Simulation summary

| Crystal | Symmetry | Theory | Result |
|---|---|---|---|
| NbNaSe2 | P6_3/mmc | r²SCAN | mean Bader basin volume (Na) 9.1 Å³; mean Bader basin volume (Nb) 15.1 Å³; mean Bader basin volume (Se) 28.8 Å³ |
| La4Ni2Zn3 | P2/m | r²SCAN | mean Bader basin volume (La) 24.2 Å³; mean Bader basin volume (Ni) 18.9 Å³; mean Bader basin volume (Zn) 25.3 Å³ |